crystal, symmetry, theory, volume-specific absorption cross-section σ_abs/V of a small sphere in H₂O (400–700 nm) [μm²/μm³], volume-specific absorption cross-section σ_abs/V of a small sphere in H₂O (700–1350 nm) [μm²/μm³]
PrCd, Pm-3m, r²SCAN, 19, 5.8
Zn2In2Ga15, "R-3m, No. 166", r²SCAN, 4.8, 1.3
TaNi9Al2, P4/mmm, r²SCAN, 13, 2.3
La6As3P2Te, "C2/m, No. 12", r²SCAN+rVV10, 9.7, 2.6
YPd2Ge2, I4/mmm, r²SCAN, 24, 6.6
Ti3Mn2Au, P4/mmm, r²SCAN, 16, 5.8
PdCuIn4, "P4/mmm, No. 123", r²SCAN, 11, 3.3
Mg2GaSi, "P21/m, No. 11", r²SCAN, 5.9, 6.8
YPt9Al2, P4/mmm, r²SCAN, 9.8, 4.7
CaRhIr2Ga4, "R-3m, No. 166", r²SCAN, 16, 5.0
YCu6O8, "Fm-3m, No. 225", r²SCAN, 16, 10
LaSbTe, "Pnma, No. 62", r²SCAN+rVV10, 14, 5.0
Y2Pt3AgSi4, "P-4m2, No. 115", r²SCAN, 20, 7.3
CrRhPt2, "I4/mmm, No. 139", r²SCAN, 11, 2.8
CaZrPd6, P4/mmm, r²SCAN, 11, 3.8
Y3Co4B4C3, "I4/mmm, No. 139", r²SCAN, 18, 5.7